DFT results

F-modified hydroxylated m-HfO2(-111) (2.3 terminal + 2.3 bridging OH/nm², 4.6 OH/nm² replaced by F), recoil ejection of Hf from the surface, kick along the outward normal to Hf, 5 Hf-O and 2 Hf-F bonds to the surface, 1.19 Å below the highest atom, 1.31 nm² cell at 0 K
functional: r2SCAN molecular dynamics
remark: not checked against measurements; may be off, as the trajectory didn't conserve energy well; it passes close to another atom
ejection threshold energy, Hf leaving as HfF2O: 22.7 eV